Calculated properties

melilite-type MnO$_{7}$Si$_{2}$Sr$_{2}$ was studied in hybrid DFT (HSE06), where its computed minimum direct band gap equals 4.38 eV, its ρ$_{calc}$ equals 3.86 g/cm3 and its energy relative to the most stable decomposition products equals -14 meV/atom.
NOTi$_{3}$ (Imm2, #44) was studied in DFT (LDA), where its E$_{f}$ equals -2.1 eV atom⁻¹.